Relaxed structures from a DFT study of Mo((CH3)3CNH)((CH3)3CN)N adsorbed on Mo/N-terminated β-Mo2N(001)

They can include metastable forms and reference structures, such as a clean host or a free molecule. Learned potentials proposed many of the starting structures, and made any amorphous part.

A slab (C8H19Mo109N57), relaxed in rev-vdW-DF2 with the first 108 atoms held:
193
Lattice="12.7318 0 0 0 12.7318 0 0 0 30" pbc="T T F"
Mo 2.132 0 6
Mo 6.376 0 6
Mo 10.62 0 6
Mo 2.132 4.244 6
Mo 6.376 4.244 6
Mo 10.62 4.244 6
Mo 2.132 8.488 6
Mo 6.376 8.488 6
Mo 10.62 8.488 6
N 0.01 0 6.094
N 4.254 0 6.094
N 8.498 0 6.094
N 0.01 4.244 6.094
N 4.254 4.244 6.094
N 8.498 4.244 6.094
N 0.01 8.488 6.094
N 4.254 8.488 6.094
N 8.498 8.488 6.094
Mo 0.01 2.122 6.189
Mo 4.254 2.122 6.189
Mo 8.498 2.122 6.189
Mo 0.01 6.366 6.189
Mo 4.254 6.366 6.189
Mo 8.498 6.366 6.189
Mo 0.01 10.61 6.189
Mo 4.254 10.61 6.189
Mo 8.498 10.61 6.189
Mo 2.132 2.122 7.997
Mo 6.376 2.122 7.997
Mo 10.62 2.122 7.997
Mo 2.132 6.366 7.997
Mo 6.376 6.366 7.997
Mo 10.62 6.366 7.997
Mo 2.132 10.61 7.997
Mo 6.376 10.61 7.997
Mo 10.62 10.61 7.997
N 2.132 0 8.091
N 6.376 0 8.091
N 10.62 0 8.091
N 2.132 4.244 8.091
N 6.376 4.244 8.091
N 10.62 4.244 8.091
N 2.132 8.488 8.091
N 6.376 8.488 8.091
N 10.62 8.488 8.091
Mo 0.01 0 8.185
Mo 4.254 0 8.185
Mo 8.498 0 8.185
Mo 0.01 4.244 8.185
Mo 4.254 4.244 8.185
Mo 8.498 4.244 8.185
Mo 0.01 8.488 8.185
Mo 4.254 8.488 8.185
Mo 8.498 8.488 8.185
Mo 0.01 2.122 9.993
Mo 4.254 2.122 9.993
Mo 8.498 2.122 9.993
Mo 0.01 6.366 9.993
Mo 4.254 6.366 9.993
Mo 8.498 6.366 9.993
Mo 0.01 10.61 9.993
Mo 4.254 10.61 9.993
Mo 8.498 10.61 9.993
N 2.132 2.122 10.088
N 6.376 2.122 10.088
N 10.62 2.122 10.088
N 2.132 6.366 10.088
N 6.376 6.366 10.088
N 10.62 6.366 10.088
N 2.132 10.61 10.088
N 6.376 10.61 10.088
N 10.62 10.61 10.088
Mo 2.132 0 10.182
Mo 6.376 0 10.182
Mo 10.62 0 10.182
Mo 2.132 4.244 10.182
Mo 6.376 4.244 10.182
Mo 10.62 4.244 10.182
Mo 2.132 8.488 10.182
Mo 6.376 8.488 10.182
Mo 10.62 8.488 10.182
Mo 0.01 0 11.99
Mo 4.254 0 11.99
Mo 8.498 0 11.99
Mo 0.01 4.244 11.99
Mo 4.254 4.244 11.99
Mo 8.498 4.244 11.99
Mo 0.01 8.488 11.99
Mo 4.254 8.488 11.99
Mo 8.498 8.488 11.99
N 0.01 2.122 12.084
N 4.254 2.122 12.084
N 8.498 2.122 12.084
N 0.01 6.366 12.084
N 4.254 6.366 12.084
N 8.498 6.366 12.084
N 0.01 10.61 12.084
N 4.254 10.61 12.084
N 8.498 10.61 12.084
Mo 2.132 2.122 12.178
Mo 6.376 2.122 12.178
Mo 10.62 2.122 12.178
Mo 2.132 6.366 12.178
Mo 6.376 6.366 12.178
Mo 10.62 6.366 12.178
Mo 2.132 10.61 12.178
Mo 6.376 10.61 12.178
Mo 10.62 10.61 12.178
N 0.007 4.252 14.044
N 0.002 8.482 14.044
N 4.257 8.497 14.047
N 8.5 8.5 14.039
N 0.017 12.727 14.043
N 8.503 12.73 14.049
Mo 10.641 0.02 14.108
Mo 2.135 4.224 14.139
N 4.254 4.243 14.056
Mo 6.378 4.236 14.145
N 8.497 4.249 14.059
Mo 10.615 4.236 14.146
Mo 2.117 8.499 14.099
Mo 10.642 8.492 14.111
N 4.249 12.728 14.064
Mo 12.73 2.152 14.241
Mo 6.391 8.494 14.158
Mo 0.056 10.616 14.241
Mo 8.432 10.616 14.242
Mo 2.107 12.697 14.16
Mo 6.371 12.719 14.157
Mo 4.227 2.12 14.262
Mo 8.506 2.126 14.256
Mo 0.011 6.386 14.256
Mo 4.253 6.368 14.253
Mo 8.516 6.383 14.263
Mo 4.29 10.612 14.253
Mo 2.148 6.328 15.948
Mo 8.44 0.022 16.042
Mo 2.15 2.122 15.96
Mo 6.365 2.127 15.966
Mo 10.609 2.143 15.965
Mo 0.019 4.284 16.027
Mo 6.365 6.347 15.963
Mo 10.613 6.372 15.962
Mo 4.312 8.473 16.041
Mo 6.345 10.618 15.965
Mo 0.026 0.041 16.144
Mo 4.278 0.032 16.065
Mo 4.261 4.261 16.054
Mo 8.504 4.269 16.051
Mo 8.484 8.498 16.065
Mo 0.091 8.606 16.129
Mo 2.024 10.549 16.09
Mo 10.559 10.608 16.14
N 10.553 0.08 16.203
N 2.243 8.376 16.179
N 10.638 8.433 16.213
N 2.18 0.005 16.279
N 2.136 4.219 16.31
N 6.383 4.237 16.307
N 10.628 4.267 16.311
N 6.396 8.483 16.322
N 6.365 0 16.35
N 0.805 9.756 17.733
H 11.075 2.404 18.129
H 8.03 9.248 18.081
Mo 12.337 11.042 18.093
N 10.476 10.574 18.185
N 0.248 0.298 18.349
H 0.695 2.965 18.428
H 9.404 8.036 18.365
H 1.274 0.289 18.458
H 10.395 0.827 18.73
C 8.79 8.845 18.796
C 11.028 1.688 18.985
H 8.112 11.518 19.01
C 9.663 10.015 19.273
C 12.448 1.262 19.36
C 0.634 2.485 19.422
H 8.203 8.403 19.615
H 1.656 2.203 19.724
H 10.551 2.25 19.802
C 8.747 11.121 19.822
H 11.237 8.684 19.989
H 0.257 3.23 20.14
H 9.34 11.952 20.231
C 10.602 9.496 20.376
H 8.089 10.735 20.616
C 12.424 0.571 20.734
H 11.258 10.303 20.745
H 11.722 12.454 20.729
H 0.693 0.191 20.993
H 10.031 9.116 21.237
H 12.105 1.269 21.523

A slab (C8H19Mo109N57), relaxed in rev-vdW-DF2 with the first 108 atoms held:
193
Lattice="12.7318 0 0 0 12.7318 0 0 0 30" pbc="T T F"
Mo 2.132 0 6
Mo 6.376 0 6
Mo 10.62 0 6
Mo 2.132 4.244 6
Mo 6.376 4.244 6
Mo 10.62 4.244 6
Mo 2.132 8.488 6
Mo 6.376 8.488 6
Mo 10.62 8.488 6
N 0.01 0 6.094
N 4.254 0 6.094
N 8.498 0 6.094
N 0.01 4.244 6.094
N 4.254 4.244 6.094
N 8.498 4.244 6.094
N 0.01 8.488 6.094
N 4.254 8.488 6.094
N 8.498 8.488 6.094
Mo 0.01 2.122 6.189
Mo 4.254 2.122 6.189
Mo 8.498 2.122 6.189
Mo 0.01 6.366 6.189
Mo 4.254 6.366 6.189
Mo 8.498 6.366 6.189
Mo 0.01 10.61 6.189
Mo 4.254 10.61 6.189
Mo 8.498 10.61 6.189
Mo 2.132 2.122 7.997
Mo 6.376 2.122 7.997
Mo 10.62 2.122 7.997
Mo 2.132 6.366 7.997
Mo 6.376 6.366 7.997
Mo 10.62 6.366 7.997
Mo 2.132 10.61 7.997
Mo 6.376 10.61 7.997
Mo 10.62 10.61 7.997
N 2.132 0 8.091
N 6.376 0 8.091
N 10.62 0 8.091
N 2.132 4.244 8.091
N 6.376 4.244 8.091
N 10.62 4.244 8.091
N 2.132 8.488 8.091
N 6.376 8.488 8.091
N 10.62 8.488 8.091
Mo 0.01 0 8.185
Mo 4.254 0 8.185
Mo 8.498 0 8.185
Mo 0.01 4.244 8.185
Mo 4.254 4.244 8.185
Mo 8.498 4.244 8.185
Mo 0.01 8.488 8.185
Mo 4.254 8.488 8.185
Mo 8.498 8.488 8.185
Mo 0.01 2.122 9.993
Mo 4.254 2.122 9.993
Mo 8.498 2.122 9.993
Mo 0.01 6.366 9.993
Mo 4.254 6.366 9.993
Mo 8.498 6.366 9.993
Mo 0.01 10.61 9.993
Mo 4.254 10.61 9.993
Mo 8.498 10.61 9.993
N 2.132 2.122 10.088
N 6.376 2.122 10.088
N 10.62 2.122 10.088
N 2.132 6.366 10.088
N 6.376 6.366 10.088
N 10.62 6.366 10.088
N 2.132 10.61 10.088
N 6.376 10.61 10.088
N 10.62 10.61 10.088
Mo 2.132 0 10.182
Mo 6.376 0 10.182
Mo 10.62 0 10.182
Mo 2.132 4.244 10.182
Mo 6.376 4.244 10.182
Mo 10.62 4.244 10.182
Mo 2.132 8.488 10.182
Mo 6.376 8.488 10.182
Mo 10.62 8.488 10.182
Mo 0.01 0 11.99
Mo 4.254 0 11.99
Mo 8.498 0 11.99
Mo 0.01 4.244 11.99
Mo 4.254 4.244 11.99
Mo 8.498 4.244 11.99
Mo 0.01 8.488 11.99
Mo 4.254 8.488 11.99
Mo 8.498 8.488 11.99
N 0.01 2.122 12.084
N 4.254 2.122 12.084
N 8.498 2.122 12.084
N 0.01 6.366 12.084
N 4.254 6.366 12.084
N 8.498 6.366 12.084
N 0.01 10.61 12.084
N 4.254 10.61 12.084
N 8.498 10.61 12.084
Mo 2.132 2.122 12.178
Mo 6.376 2.122 12.178
Mo 10.62 2.122 12.178
Mo 2.132 6.366 12.178
Mo 6.376 6.366 12.178
Mo 10.62 6.366 12.178
Mo 2.132 10.61 12.178
Mo 6.376 10.61 12.178
Mo 10.62 10.61 12.178
N 4.244 0 14.049
N 8.502 4.243 14.045
N 0.009 8.492 14.049
N 8.501 8.486 14.039
N 0.013 12.725 14.042
Mo 6.383 0.002 14.078
N 8.499 0.002 14.056
Mo 10.612 0.015 14.06
N 0.01 4.245 14.059
Mo 2.133 4.246 14.143
N 4.258 4.246 14.06
N 4.258 8.491 14.059
Mo 6.406 8.492 14.134
Mo 10.591 8.467 14.107
Mo 6.372 4.239 14.157
Mo 10.626 4.243 14.158
Mo 2.135 8.494 14.159
Mo 0.073 10.609 14.241
Mo 8.466 10.621 14.247
Mo 2.132 12.722 14.159
Mo 4.274 2.124 14.26
Mo 8.499 2.119 14.261
Mo 12.728 2.121 14.258
Mo 4.275 6.369 14.263
Mo 8.5 6.361 14.257
Mo 12.727 6.367 14.26
Mo 4.221 10.608 14.252
Mo 0.067 0.02 16.039
Mo 4.214 -0.001 16.049
Mo 2.138 2.134 15.959
Mo 6.379 2.115 15.964
Mo 10.622 2.116 15.965
Mo 8.493 4.245 16.024
Mo 2.138 6.354 15.963
Mo 6.367 6.369 15.963
Mo 10.627 6.364 15.97
Mo 0.057 8.476 16.041
Mo 2.14 10.608 15.969
Mo 6.424 10.62 16.002
Mo 0.009 4.24 16.055
Mo 4.257 4.246 16.058
Mo 4.215 8.479 16.061
Mo 10.613 10.606 16.084
N 6.327 0.015 16.19
N 10.665 0.051 16.166
N 10.655 8.427 16.2
Mo 8.469 8.57 16.152
Mo 8.466 12.642 16.224
N 2.132 4.244 16.304
N 6.378 4.247 16.322
N 10.616 4.24 16.322
N 6.325 8.477 16.251
N 2.138 0.001 16.353
N 2.13 8.487 16.35
Mo 8.791 10.633 18.07
N 10.554 10.572 18.096
H 9.813 2.224 18.241
H 10.14 6.494 18.232
N 8.431 12.575 18.195
H 7.35 2.328 18.341
H 7.204 8.539 18.44
N 8.23 8.59 18.36
H 7.782 5.935 18.606
H 10.833 8.067 18.805
H 10.726 0.888 19.047
C 9.875 1.578 19.146
C 10.188 7.221 19.077
C 8.559 0.793 19.296
C 7.357 1.749 19.289
H 6.413 1.19 19.367
C 8.775 7.688 19.425
C 7.847 6.477 19.568
H 10.638 6.677 19.921
H 6.829 6.787 19.858
H 10.052 2.248 20.003
H 7.412 2.476 20.116
H 8.221 5.778 20.332
C 8.591 0.014 20.624
H 9.46 12.069 20.649
C 8.821 8.473 20.748
H 9.526 9.316 20.668
H 7.669 12.152 20.738
H 7.823 8.868 20.996
H 8.666 0.696 21.485
H 9.151 7.831 21.579

A slab (C8H19Mo109N57), relaxed in rev-vdW-DF2 with the first 108 atoms held:
193
Lattice="12.7318 0 0 0 12.7318 0 0 0 30" pbc="T T F"
Mo 2.132 0 6
Mo 6.376 0 6
Mo 10.62 0 6
Mo 2.132 4.244 6
Mo 6.376 4.244 6
Mo 10.62 4.244 6
Mo 2.132 8.488 6
Mo 6.376 8.488 6
Mo 10.62 8.488 6
N 0.01 0 6.094
N 4.254 0 6.094
N 8.498 0 6.094
N 0.01 4.244 6.094
N 4.254 4.244 6.094
N 8.498 4.244 6.094
N 0.01 8.488 6.094
N 4.254 8.488 6.094
N 8.498 8.488 6.094
Mo 0.01 2.122 6.189
Mo 4.254 2.122 6.189
Mo 8.498 2.122 6.189
Mo 0.01 6.366 6.189
Mo 4.254 6.366 6.189
Mo 8.498 6.366 6.189
Mo 0.01 10.61 6.189
Mo 4.254 10.61 6.189
Mo 8.498 10.61 6.189
Mo 2.132 2.122 7.997
Mo 6.376 2.122 7.997
Mo 10.62 2.122 7.997
Mo 2.132 6.366 7.997
Mo 6.376 6.366 7.997
Mo 10.62 6.366 7.997
Mo 2.132 10.61 7.997
Mo 6.376 10.61 7.997
Mo 10.62 10.61 7.997
N 2.132 0 8.091
N 6.376 0 8.091
N 10.62 0 8.091
N 2.132 4.244 8.091
N 6.376 4.244 8.091
N 10.62 4.244 8.091
N 2.132 8.488 8.091
N 6.376 8.488 8.091
N 10.62 8.488 8.091
Mo 0.01 0 8.185
Mo 4.254 0 8.185
Mo 8.498 0 8.185
Mo 0.01 4.244 8.185
Mo 4.254 4.244 8.185
Mo 8.498 4.244 8.185
Mo 0.01 8.488 8.185
Mo 4.254 8.488 8.185
Mo 8.498 8.488 8.185
Mo 0.01 2.122 9.993
Mo 4.254 2.122 9.993
Mo 8.498 2.122 9.993
Mo 0.01 6.366 9.993
Mo 4.254 6.366 9.993
Mo 8.498 6.366 9.993
Mo 0.01 10.61 9.993
Mo 4.254 10.61 9.993
Mo 8.498 10.61 9.993
N 2.132 2.122 10.088
N 6.376 2.122 10.088
N 10.62 2.122 10.088
N 2.132 6.366 10.088
N 6.376 6.366 10.088
N 10.62 6.366 10.088
N 2.132 10.61 10.088
N 6.376 10.61 10.088
N 10.62 10.61 10.088
Mo 2.132 0 10.182
Mo 6.376 0 10.182
Mo 10.62 0 10.182
Mo 2.132 4.244 10.182
Mo 6.376 4.244 10.182
Mo 10.62 4.244 10.182
Mo 2.132 8.488 10.182
Mo 6.376 8.488 10.182
Mo 10.62 8.488 10.182
Mo 0.01 0 11.99
Mo 4.254 0 11.99
Mo 8.498 0 11.99
Mo 0.01 4.244 11.99
Mo 4.254 4.244 11.99
Mo 8.498 4.244 11.99
Mo 0.01 8.488 11.99
Mo 4.254 8.488 11.99
Mo 8.498 8.488 11.99
N 0.01 2.122 12.084
N 4.254 2.122 12.084
N 8.498 2.122 12.084
N 0.01 6.366 12.084
N 4.254 6.366 12.084
N 8.498 6.366 12.084
N 0.01 10.61 12.084
N 4.254 10.61 12.084
N 8.498 10.61 12.084
Mo 2.132 2.122 12.178
Mo 6.376 2.122 12.178
Mo 10.62 2.122 12.178
Mo 2.132 6.366 12.178
Mo 6.376 6.366 12.178
Mo 10.62 6.366 12.178
Mo 2.132 10.61 12.178
Mo 6.376 10.61 12.178
Mo 10.62 10.61 12.178
N 8.499 -0.001 14.042
N 0.011 4.247 14.049
N 8.504 4.241 14.045
N 0.014 8.48 14.041
N 4.244 8.488 14.05
Mo 2.133 0.004 14.142
N 4.26 0.004 14.06
N 4.262 4.245 14.059
Mo 10.595 4.23 14.105
Mo 6.381 8.489 14.079
N 8.499 8.491 14.059
Mo 10.612 8.502 14.054
N 0.012 12.73 14.057
Mo 10.627 12.72 14.145
Mo 6.373 0.003 14.165
Mo 2.128 4.247 14.157
Mo 6.41 4.243 14.16
Mo 0.068 6.362 14.241
Mo 4.216 6.364 14.249
Mo 8.466 6.378 14.242
Mo 2.132 8.476 14.159
Mo 4.267 2.124 14.262
Mo 8.499 2.116 14.259
Mo 12.725 2.122 14.259
Mo 4.276 10.612 14.259
Mo 8.499 10.605 14.259
Mo 12.73 10.607 14.257
Mo 2.141 2.11 15.965
Mo 6.386 2.127 15.985
Mo 10.638 2.11 15.955
Mo 0.042 4.224 16.047
Mo 2.143 6.362 15.969
Mo 6.431 6.381 16
Mo 0.066 8.504 16.038
Mo 4.209 8.491 16.05
Mo 2.142 10.621 15.959
Mo 6.382 10.603 15.964
Mo 10.629 10.601 15.96
Mo 8.506 12.727 16.022
Mo 4.203 4.239 16.053
Mo 10.612 6.366 16.065
Mo 4.245 12.725 16.056
Mo 12.729 12.73 16.054
N 10.636 4.163 16.21
Mo 8.441 4.339 16.166
Mo 8.462 8.396 16.231
N 6.324 8.502 16.193
N 10.661 8.536 16.157
N 2.123 -0.001 16.303
N 2.12 4.243 16.349
N 6.307 4.245 16.27
N 6.379 12.729 16.317
N 10.616 12.726 16.32
N 2.134 8.488 16.354
Mo 8.826 6.388 18.084
N 10.584 6.368 18.079
H 6.15 2.548 18.153
N 8.438 8.332 18.199
H 9.808 10.716 18.238
N 8.514 4.256 18.341
H 7.347 10.818 18.34
H 9.441 3.861 18.55
H 7.712 1.686 18.564
H 5.918 4.995 18.684
C 6.941 2.382 18.928
H 10.725 9.389 19.052
C 9.871 10.075 19.147
C 8.558 9.286 19.298
C 7.352 10.237 19.287
C 7.564 3.719 19.358
H 6.41 9.673 19.359
C 6.464 4.755 19.61
H 6.402 1.901 19.761
H 6.895 5.692 20.013
H 10.044 10.751 20
H 7.4 10.962 20.116
H 5.737 4.39 20.351
H 9.135 2.722 20.502
H 9.446 7.819 20.648
C 8.591 8.515 20.631
C 8.357 3.488 20.654
H 7.659 7.944 20.763
H 8.851 4.42 20.972
H 7.698 3.149 21.467
H 8.694 9.201 21.486

A slab (C8H19Mo109N57), relaxed in rev-vdW-DF2 with the first 108 atoms held:
193
Lattice="12.7318 0 0 0 12.7318 0 0 0 30" pbc="T T F"
Mo 2.132 0 6
Mo 6.376 0 6
Mo 10.62 0 6
Mo 2.132 4.244 6
Mo 6.376 4.244 6
Mo 10.62 4.244 6
Mo 2.132 8.488 6
Mo 6.376 8.488 6
Mo 10.62 8.488 6
N 0.01 0 6.094
N 4.254 0 6.094
N 8.498 0 6.094
N 0.01 4.244 6.094
N 4.254 4.244 6.094
N 8.498 4.244 6.094
N 0.01 8.488 6.094
N 4.254 8.488 6.094
N 8.498 8.488 6.094
Mo 0.01 2.122 6.189
Mo 4.254 2.122 6.189
Mo 8.498 2.122 6.189
Mo 0.01 6.366 6.189
Mo 4.254 6.366 6.189
Mo 8.498 6.366 6.189
Mo 0.01 10.61 6.189
Mo 4.254 10.61 6.189
Mo 8.498 10.61 6.189
Mo 2.132 2.122 7.997
Mo 6.376 2.122 7.997
Mo 10.62 2.122 7.997
Mo 2.132 6.366 7.997
Mo 6.376 6.366 7.997
Mo 10.62 6.366 7.997
Mo 2.132 10.61 7.997
Mo 6.376 10.61 7.997
Mo 10.62 10.61 7.997
N 2.132 0 8.091
N 6.376 0 8.091
N 10.62 0 8.091
N 2.132 4.244 8.091
N 6.376 4.244 8.091
N 10.62 4.244 8.091
N 2.132 8.488 8.091
N 6.376 8.488 8.091
N 10.62 8.488 8.091
Mo 0.01 0 8.185
Mo 4.254 0 8.185
Mo 8.498 0 8.185
Mo 0.01 4.244 8.185
Mo 4.254 4.244 8.185
Mo 8.498 4.244 8.185
Mo 0.01 8.488 8.185
Mo 4.254 8.488 8.185
Mo 8.498 8.488 8.185
Mo 0.01 2.122 9.993
Mo 4.254 2.122 9.993
Mo 8.498 2.122 9.993
Mo 0.01 6.366 9.993
Mo 4.254 6.366 9.993
Mo 8.498 6.366 9.993
Mo 0.01 10.61 9.993
Mo 4.254 10.61 9.993
Mo 8.498 10.61 9.993
N 2.132 2.122 10.088
N 6.376 2.122 10.088
N 10.62 2.122 10.088
N 2.132 6.366 10.088
N 6.376 6.366 10.088
N 10.62 6.366 10.088
N 2.132 10.61 10.088
N 6.376 10.61 10.088
N 10.62 10.61 10.088
Mo 2.132 0 10.182
Mo 6.376 0 10.182
Mo 10.62 0 10.182
Mo 2.132 4.244 10.182
Mo 6.376 4.244 10.182
Mo 10.62 4.244 10.182
Mo 2.132 8.488 10.182
Mo 6.376 8.488 10.182
Mo 10.62 8.488 10.182
Mo 0.01 0 11.99
Mo 4.254 0 11.99
Mo 8.498 0 11.99
Mo 0.01 4.244 11.99
Mo 4.254 4.244 11.99
Mo 8.498 4.244 11.99
Mo 0.01 8.488 11.99
Mo 4.254 8.488 11.99
Mo 8.498 8.488 11.99
N 0.01 2.122 12.084
N 4.254 2.122 12.084
N 8.498 2.122 12.084
N 0.01 6.366 12.084
N 4.254 6.366 12.084
N 8.498 6.366 12.084
N 0.01 10.61 12.084
N 4.254 10.61 12.084
N 8.498 10.61 12.084
Mo 2.132 2.122 12.178
Mo 6.376 2.122 12.178
Mo 10.62 2.122 12.178
Mo 2.132 6.366 12.178
Mo 6.376 6.366 12.178
Mo 10.62 6.366 12.178
Mo 2.132 10.61 12.178
Mo 6.376 10.61 12.178
Mo 10.62 10.61 12.178
N 0.003 4.248 14.037
N 8.493 4.247 14.049
N 4.253 8.478 14.045
N 8.501 12.728 14.046
Mo 2.13 0.006 14.142
N 4.258 0.003 14.057
N 4.249 4.243 14.054
Mo 6.398 4.246 14.142
Mo 10.608 4.239 14.067
N 0.004 8.472 14.057
Mo 6.383 8.477 14.066
N 8.502 8.495 14.057
N 0.012 12.725 14.059
Mo 10.625 12.727 14.138
Mo 6.374 0.029 14.152
Mo 2.12 4.258 14.157
Mo 0.09 6.366 14.235
Mo 4.206 6.37 14.248
Mo 8.438 6.351 14.237
Mo 2.139 8.473 14.157
Mo 10.582 8.47 14.182
Mo 0.002 2.121 14.257
Mo 4.271 2.125 14.26
Mo 8.506 2.111 14.25
Mo 4.264 10.615 14.252
Mo 8.504 10.591 14.261
Mo 12.716 10.597 14.259
Mo 10.632 2.111 15.949
Mo 6.367 10.638 15.945
Mo 2.155 2.11 15.964
Mo 6.395 2.133 15.985
Mo 4.244 4.244 16.044
Mo 2.158 6.376 15.965
Mo 0.015 8.521 16.047
Mo 4.175 8.527 16.043
Mo 2.136 10.631 15.961
Mo 10.64 10.609 15.985
Mo 8.505 12.704 16.03
Mo 0.082 4.22 16.052
Mo 10.689 6.341 16.115
Mo 6.462 6.435 16.062
Mo 8.47 8.335 16.132
N 6.283 8.599 16.139
Mo 4.244 12.711 16.052
Mo 12.72 12.729 16.054
Mo 8.464 4.233 16.193
N 10.689 4.174 16.158
N 2.119 0.004 16.304
N 6.374 0.018 16.304
N 2.172 4.244 16.334
N 6.332 4.269 16.258
N 2.092 8.498 16.345
N 10.63 8.545 16.308
N 10.611 12.727 16.319
N 7.655 7.123 17.68
H 7.105 1.748 18.033
H 0.445 4.722 18.139
Mo 8.982 5.979 18.116
N 8.479 4.127 18.231
N 10.986 6.587 18.319
H 11.014 7.613 18.411
H 5.93 3.102 18.463
H 0.932 7.053 18.479
H 11.546 4.008 18.599
C 6.745 2.456 18.823
H 9.411 1.718 18.933
C 12.39 4.631 18.928
C 7.945 3.283 19.305
C 11.939 6.037 19.333
C 0.419 6.963 19.454
H 6.342 1.812 19.62
C 9.053 2.328 19.781
H 0.162 4.116 19.76
H 0.116 7.973 19.776
H 6.669 4.851 20.121
H 9.909 2.89 20.182
H 1.144 6.574 20.185
C 7.469 4.177 20.464
H 8.683 1.648 20.564
H 10.372 5.256 20.636
C 11.216 5.963 20.689
H 8.295 4.792 20.855
H 10.827 6.952 20.974
H 7.084 3.571 21.299
H 11.894 5.615 21.483
